Simulation summary

cubic Rb2CdNpO6 (space group No. 225) | DFT-r2SCAN | Np 5f orbital occupancy per atom: 3.6 | Np 5f-band center vs. EF (occupied states): -2.24 eV | O 2p orbital occupancy per atom: 4.7 | O 2p-band center vs. EF (occupied states): -2.00 eV
cubic La12Co6Sn (space group No. 204) | DFT-r2SCAN | N(EF): 0.63 per eV per atom
MoSi2-type Zr2Pd (space group I4/mmm) | DFT-r2SCAN | real dielectric function ε1(633 nm): -7.0 | ε2 at 633 nm: 28
hexagonal Mg14ZrAl (space group No. 187) | DFT-r2SCAN | formation energy from the elements: 0.02 eV per atom
Mg3Ru3Ga2B (space group P-62m) | DFT-r2SCAN | imaginary part of the dielectric constant due to interband transitions at 0.5 eV: 44 | imaginary part of the dielectric constant due to interband transitions at 0.75 eV: 54 | imaginary part of the dielectric constant due to interband transitions at 1 eV: 33 | imaginary part of the dielectric constant due to interband transitions at 1.25 eV: 20 | imaginary part of the dielectric constant due to interband transitions at 1.5 eV: 20 | imaginary part of the dielectric constant due to interband transitions at 2 eV: 17
triclinic AuSeO3 (space group No. 2) | r2SCAN+rVV10 | C44: 19.1 GPa | C55: 35.3 GPa | C66: 13.4 GPa | C14: -4.5 GPa | C15: -11.4 GPa | C16: 2.4 GPa
NbMnPd2 (space group P4/mmm) | DFT-r2SCAN | position of the reflectivity dip: 390 nm | minimum reflectance of the dip: 54 %
trigonal PdZrTe2 (space group No. 156) | r2SCAN+rVV10 shifted to the HSE06 gap | calculated absorption onset relative to the band gap: 0.64 eV | photon energy hν at the 10 per micron onset of direct absorption: 1.81 eV | α_direct at λ = 589 nm: 19 per μm | theoretical maximum power conversion efficiency of a 0.5 μm thick solar cell from direct absorption: 9.3 %
tetragonal PdPtGa4 (space group No. 123) | DFT-r2SCAN | L*: 86 | CIELAB a*: 2 | CIELAB yellow-blue coordinate b*: 26 | chroma C*: 26
AuBe5-type UNi5 | DFT-r2SCAN | N(EF): 0.60 per eV per atom
triclinic C23H45N3O3 (space group No. 1) | r2SCAN+rVV10 shifted to the HSE06 gap | photon energy hν at the 1 per micron onset of direct absorption: 6.53 eV | calculated absorption onset relative to the band gap: 0.15 eV | photon energy hν at the 10 per micron onset of direct absorption: 6.64 eV | α_direct at λ = 589 nm: 0.00 per μm | theoretical maximum power conversion efficiency of a 0.5 μm thick solar cell from direct absorption: 0.0 %
tetragonal MgHf6In (space group No. 123) | DFT-r2SCAN | partial DOS of Hf 5d states at EF per eV and Hf atom: 1.00 | partial DOS of In 5s states at EF per eV and In atom: 0.015 | partial DOS of In 5p states at EF per eV and In atom: 0.17